DFT results

ZnCl2 [P42/nmc] was studied in HSE06+D3 (remark: with a line 70% as strong at 89 cm⁻¹), where its wavenumber of the most intense Raman band calculated with HSE06 equals 255 cm^-1.
Within r2SCAN, Pt2In2As [P3m1, no. 156] is found to have a bulk modulus B_0 of 104 GPa.